Computed values

## a-InGaZnO₄ (cooling rate 3 K/ps), In atom (neighbours O at 2.05, 2.15, 2.21, 2.23 and 2.56 Å; nearest metal Zn at 3.14 Å; 1.99 Å from the defect) with the most spin in its sphere at an O vacancy (charge +1; the missing O was bonded to 2 In and 1 Zn; nearest metals Zn at 1.9 Å, In at 2.0 Å, In at 2.0 Å, Ga at 3.3 Å and Zn at 3.6 Å)
LAK on r2SCAN geometries results
remark: not checked against measurements; a learned potential made the glass; the isotropic part lacks core polarization; this form is never the stable one in HSE06
a_iso(¹¹⁵In): 1342 MHz
principal ¹¹⁵In hyperfine coupling constant of least magnitude: 1296 MHz
¹¹⁵In HFCC (intermediate-magnitude principal component): 1301 MHz
¹¹⁵In hyperfine coupling tensor principal component (largest in magnitude): 1428 MHz